Simulation summary

initially bare GaN(10-10), after adsorbing 18.3 H per nm², 0.99 nm² cell / HSE06//r²SCAN+rVV10 (remark: a rebuilt layer, which a real surface needn't reach) / shift of the vacuum level from the unmodified surface (against the potential deep in the slab) 0.74 eV
am-Ga2O3, O atom (bonded to 3 Ga; 3.04 Å from the defect) at an O vacancy (charge +2; the missing O was bonded to 3 Ga; nearest metals Ga at 1.9 Å, Ga at 2.1 Å, Ga at 2.4 Å, Ga at 3.5 Å and Ga at 3.5 Å) / LAK on r²SCAN geometries (remark: such values missed their lab check; a learned potential made the glass) / quadrupole coupling C_Q of ¹⁷O 4.17 MHz
amorphous In-Zn oxide (In:Zn = 1:2), O atom (neighbours Zn at 2.01 Å (which has 4 O), Zn at 2.04 Å (5 O), Zn at 2.09 Å (4 O), In at 2.21 Å (5 O)), defect-free, quenched sample 4, 1 eV broadening, energy scale calibrated to ZnO's measured peak / r²SCAN with half a core hole (remark: such values missed their lab check; a learned potential made the glass) / onset of the O K-edge absorption (where the cross-section reaches 0.25 Mb) 531.45 eV / centroid of the O K-edge absorption (over 528 to 548 eV) 538.32 eV / peak energy of the O K-edge absorption (1st of 2 peaks) 534.1 eV / peak energy of the O K-edge absorption (2nd of 2 peaks) 537.7 eV
bixbyite In2O3 (Ia-3), interstitial Cu, charge +1 / r²SCAN + T-matrix (remark: not checked against measurements; the defect's scattering is probably a little low; a charged defect's resonance can depend on the cell's size; rough, as an atom is too loosely held to be harmonic) / lowest resonant phonon-scattering frequency (sharp or broad, from the scattering phase shifts) 1.3 THz
solid C7H21B3ClN5 (SMILES CN(C)B1N(C)B(Cl)N(C)B(N(C)C)N1C), molecular solid, space group: P21/c, formula units per primitive cell: 4 / rev-vdW-DF2 (remark: this method missed its lab check on differences between like compounds; this functional's sublimation energies depend on the pseudopotentials) / static sublimation energy (no vibrations) 116.3 kJ/mol / sublimation enthalpy at 298 K (estimated as the static energy minus 2RT) 111.3 kJ/mol / energy to separate the crystal into unrelaxed molecules 118.6 kJ/mol / energy change of a free molecule on relaxing from its shape in the crystal -2.3 kJ/mol
RuAl(110) with 4.0 F per square nanometre adsorbed on its terrace, etch step *RuF3 + *F → RuF4(g) (the Ru is an adatom, and takes F from the terrace), 1.00 nm² surface cell / transition-state theory on rev-vdW-DF2//r²SCAN+rVV10 (remark: not checked against measurements; its electronic state is in doubt; r2SCAN+rVV10's magnetism here may be an artefact; the products lie above the transition state) / log10 of the rate constant of crossing the barrier in s⁻¹ (25 °C) -5.5 / log10 of the rate constant of crossing the barrier in s⁻¹ (250 °C) 2.3 / log10 of the rate constant of crossing the barrier in s⁻¹ (600 °C) 6.5
aniline adsorbed on zinc-blende ZnS(110), with one H2S for each top Zn, a third of them split into SH and H, molecular adsorbate, areal density 0.82 nm⁻² / rev-vdW-DF2//r²SCAN+rVV10 (remark: not checked against measurements; at best metastable, as a reacted form is lower in r2SCAN+rVV10) / adsorption energy (negative if bound) -0.55 eV
4H-SiC, complex formed by beryllium replacing silicon and phosphorus replacing carbon, 4H polytype, charge 0, spin 1/2, on the hexagonal site of Si and the quasi-cubic site of C, about C1 symmetry, nucleus: Si with 4 C at 1.86 to 1.90 Å, 4.56 Å from the atom with the most spin / DD-PBE0 on HSE06 geometries (remark: the isotropic part lacks core polarization) / isotropic ²⁹Si hyperfine coupling a -9.65 MHz / axial ²⁹Si hyperfine coupling b (A∥ = a + 2b) -2.88 MHz
Mg diffusion along the Σ5 (210)[001] symmetric tilt grain boundary in fcc Ir / r²SCAN (remark: this method missed its lab check) / migration barrier of the pair of substitutional Mg and a vacancy on Ir sites (along [001]) 2.19 eV / migration barrier of the pair of substitutional Mg and a vacancy on Ir sites (along [1-20]) 2.47 eV / migration barrier of the Mg interstitial or interstitialcy (along [001]) 1.62 eV / migration barrier of the Mg interstitial or interstitialcy (along [1-20]) 2.05 eV
clean (110) surface of tantalum, C atom (in C8H13Pt; bonded to H and 2 C, and to 3 Ta of the surface) of reacted Pt(MeCp)Me3 (split into C8H13Pt (on Ta) and CH3 (on Ta)), at a coverage of 0.81/nm² / r²SCAN on r²SCAN+rVV10 geometries (remark: other products may be lower) / Bader charge of C (ground state) -0.56 e / Bader charge of C (with the core hole, counting its charge) -1.23 e / adsorbate's gain of Bader electrons with the core hole (which overstates the charge transfer) 0.78
c-BN, complex formed by carbon replacing boron and hydrogen in an interstitial position, charge -1, spin 1/2, about Cs symmetry, nucleus: N with 1 C at 1.44 Å and 3 B at 1.53 to 1.61 Å, 1.44 Å from the atom with the most spin, mean of 2 alike / PBEsol on HSE06 geometries (remark: this charge is never the stable one) / isotropic ¹⁴N hyperfine coupling a 7.49 MHz / axial ¹⁴N hyperfine coupling b (A∥ = a + 2b) 1.47 MHz / quadrupole coupling eQVzz/h of ¹⁴N 1.89 MHz / net spin on the atom (in its Voronoi cell) 0.027 electrons
zircon (ZrSiO4), complex formed by lanthanum replacing zirconium and an oxygen vacancy, charge -1, atom: Si with 3 O at 1.67 to 1.69 Å, 1.5 Å from the defect / PBEsol ΔSCF on r²SCAN geometries (remark: such values missed their lab check; the frozen core may make Si's shifts 10 to 20% too large) / core-level Si 2p binding-energy shift (relative to the perfect crystal) -1.37 eV
zinc-blende GaAs (F-43m), B on Ga's site next to a vacancy of As, net spin 0 μB at charge +3 and 1 μB at charge +2 / HISS (remark: one charge is never the lowest (negative U); this method missed its lab check) / transition level above valence band (+3/+2) 0.54 eV / transition level below conduction band (+3/+2) 1.18 eV
gas-phase ion-pair formation e⁻ + Ru(vtms)(CO)4 → Ru(vtms)(CO)3⁻ (rearranged) + CO⁺ + e⁻, vtms: vinyltrimethylsilane / PBE0-D3(BJ)//ωB97X-D3(BJ) (remark: not checked against measurements) / thermochemical threshold energy at 0 K 13.54 eV
reaction AlH2(acac)* → AlH(acac)* + H* on Al-terminated Ni2Al3(10-11), acac: acetylacetonate / r²SCAN+rVV10//rev-vdW-DF2 (remark: the same calculation in rev-vdW-DF2 missed its lab check) / energy of the transition state relative to the gas-phase reactant -2.80 eV
magnesium impurity at the CSL Σ9 (114)[1-10] symmetric tilt boundary in fcc copper, Cu substitutional site, 1.0 Å off the boundary plane, 1 solute/1.08 nm² / r²SCAN (remark: this method missed its lab check) / segregation energy from a substitutional site in bulk Cu (negative if bound) -0.09 eV
hexagonal La2O3, fluorine replacing oxygen, at the O site with 6 La neighbors (average distance 2.73 Å), spin moment 0 μB in the +1 charge state and 1 μB in the 0 charge state / HISS (remark: the host also self-traps holes; such values missed their lab check) / vertical emission energy if radiative (hole capture at charge 0) 4.59 eV
rutile TiO2 (P42/mnm, no. 136), cobalt replacing titanium, μ_tot(q = +2) = 3 μB, μ_tot(q = +1) = 2 μB / HISS (remark: the same atoms are lower as another defect; one charge is never the lowest (negative U); depends on the cell's size; the host also self-traps holes; such values missed their lab check) / vertical photoionization energy (hole release from charge +2) 2.41 eV
amorphous In-Ga-Zn-O (In:Ga:Zn = 3:2:1), O atom (bonded to 1 In and 2 Ga; 2.69 Å from the defect) at interstitial H (charge -1; as a hydroxyl; nearest metals Ga at 2.4 Å, Ga at 2.5 Å, Zn at 2.5 Å, In at 2.7 Å and In at 2.7 Å) / HSE06 on r²SCAN geometries (remark: such values missed their lab check; a learned potential made the glass; it may ionize in a larger cell; metals trap two of the electrons, and in HSE06 such forms are almost never as stable as charge +1) / quadrupole coupling C_Q of ¹⁷O 6.21 MHz
Si on C's site near the interface of nitrided SiO2 on the polar faces of 4H-SiC, 3.1 Å into the 4H-SiC from interface 2, the C face, (000-1), of 4H-SiC against nitrided SiO2, at a site bonded to 4 Si, Fermi level at the VBM of 4H-SiC, against Si and graphite / HISS (remark: one site in one model; not converged with the cell's size; a broken-symmetry spin state; not checked against measurements) / formation energy (charge +2) 2.47 eV
NH2NH adsorbed on Ru(0001) precovered with 3.1 Me-amd per nm², 1.59 nm² cell, Me-amd: N,N'-dimethylacetamidinate / r²SCAN+rVV10//rev-vdW-DF2 (remark: the same calculation in rev-vdW-DF2 missed its lab check on clean surfaces) / formation energy (against NH3(g) and H2(g)) 0.96 eV
antiparallel-stacked HfS2 bilayer (interlayer sliding, AbC AcB → AbC BaC), -4% equibiaxial strain, bottom-up stacking notation, uppercase anions / rev-vdW-DF2 (remark: not checked against measurements; this method probably binds layers somewhat too strongly) / interlayer binding energy 19.79 meV/Å² / sliding barrier 10.91 meV per unit cell / sliding barrier per area 1.045 meV/Å²
amorphous In-Ga-Zn-O (In:Ga:Zn = 2:1:2), O atom (bonded to 2 In, 1 Ga and 1 Zn; 3.99 Å from the defect) at interstitial H (charge +1; as a hydroxyl; nearest metals Zn at 2.5 Å, In at 2.6 Å, In at 2.7 Å, Zn at 2.9 Å and In at 3.1 Å) / HSE06 on r²SCAN geometries (remark: such values missed their lab check; a learned potential made the glass) / quadrupole coupling C_Q of ¹⁷O -1.70 MHz
gaseous C2H6, name: ethane / binary-encounter-Bethe (BEB) theory on G0W0 levels//ωB97X-D3(BJ) (remark: not checked against measurements) / total electron-impact ionization cross section at 200 eV 4.84 Å² / total electron-impact ionization cross section at 500 eV 2.81 Å² / total electron-impact ionization cross section at 1000 eV 1.70 Å²
B4 C1 (Cm, no. 8), arsenic replacing carbon, site 2a, first shell 6 × B at 1.74 Å on average, in the dopant's best-case growth limit, with As at -0.51 eV and C at 0 eV versus their elemental reference phases / r²SCAN with HSE06 band edges (remark: not converged with the cell's size; not checked against measurements) / formation energy with Fermi level at valence band top (charge -2) 11.91 eV
a-SiO2 terminated by OH at an areal density of 4.1 nm⁻², band of the rock of CH3 bonded to N (the 2nd highest in wavenumber of 4 such; one mode per cell) at the reacting site after the step O-H* + SiMe2(NMe2)2 → O-SiMe(NMe2)2* + CH4, cell area 1.5 nm² / r²SCAN+rVV10 (remark: not checked against measurements; one small patch, and a learned potential made the glass; the product may have lower forms) / infrared intensity (per cell, field normal to the surface) 23 km/mol
lone Ru atom adsorbed on H-covered Si(100)-2×1 (two H per dimer, one on each Si atom) / r²SCAN+rVV10 (remark: this method missed its lab check on barriers; the search for paths was incomplete; the adatom is metastable, as it's lower once it enters or rearranges the surface; it may sink or react before it hops; it lies within the top layers, so is no ordinary adatom; functionals disagree on its spin) / hopping diffusion barrier in the easiest direction 1.105 eV / hopping diffusion barrier in the second easiest direction 1.428 eV
amorphous Ga-Zn mixed oxide with a molar Ga-to-Zn ratio of 5:1, O atom (neighbours Ga at 1.75 Å (which has 4 O), Ga at 1.78 Å (4 O)), defect-free, melt-quenched sample 5, broadened by 1 eV, energy scale aligned to the experimental peak of ZnO / r²SCAN with a full core hole (remark: such values missed their lab check; a learned potential made the glass) / peak energy of the O K-edge absorption (5th of 5 peaks) 547.4 eV
diamond-cubic Ge, complex formed by substitutional aluminum and substitutional carbon, at the measured lattice, charge -1, C3v symmetry, local vibrational mode: the highest of 4, mainly a stretch of Al-C / r²SCAN / harmonic wavenumber 583 cm-1 / harmonic wavenumber (64-site cell, one k-point) 596 cm-1 / harmonic wavenumber (¹³C in place of ¹²C at the defect's C) 564 cm-1
amorphous Ga-Zn mixed oxide with a molar Ga-to-Zn ratio of 1:5, O atom (bonded to 1 Ga and 3 Zn; 3.65 Å from the defect) at interstitial H (charge +1; as a hydroxyl; nearest metals Zn at 2.5 Å, Zn at 2.6 Å, Zn at 2.6 Å, Zn at 2.7 Å and Zn at 2.7 Å) / r²SCAN (remark: not checked against measurements; a learned potential made the glass; includes a lasting rearrangement of the glass; without the cell's charged background, about 0.2 eV higher per unit of positive charge; with the core hole its sign may differ) / initial-state O 1s binding-energy shift (relative to its element's mean in the defect-free film) 0.45 eV / initial-state O 1s binding-energy shift (relative to the same atom without the defect) 0.22 eV
BPSG oxide with atomic ratios B/Si = 3/14 and P/Si = 2/14 (simulation cell Si28B6P4O75), reaction B-O + CH3OH → B-OCH3 + H-O of one molecule with one B-O bond, one typical scissile bond of 1.35 Å, first coordination shell of the attacked B: 3 O, of the leaving O: 1 B and 1 Si subtending 149° / r²SCAN on r²SCAN+rVV10 geometries (remark: the same calculation in r2SCAN+rVV10 missed its lab check on reaction energies; the glass is a bond-switching model; the attacked bond doesn't fully break; the energy may include a settling of the glass) / reaction energy (from the free gas and the empty glass, negative if favourable) 0.37 eV
amorphous Si3N4 slab with 4.3 F/nm² and 4.3 NH/nm² on its surface, N atom (bonded to 2 C and Hf; one of 3 alike) of intact adsorbed Hf(NMe2)4, at a coverage of 0.86/nm² / PBEsol ΔSCF on r²SCAN+rVV10 geometries (remark: its lab check passed, but had no case like this; one small patch, and a learned potential made the glass; the surface is metastable, as it has a lower form) / core-level N 1s binding energy (from the vacuum level of the adsorbate-free surface, calibrated to one measured line) 403.01 eV / core-level N 1s binding-energy shift (relative to the substrate's own line) 0.07 eV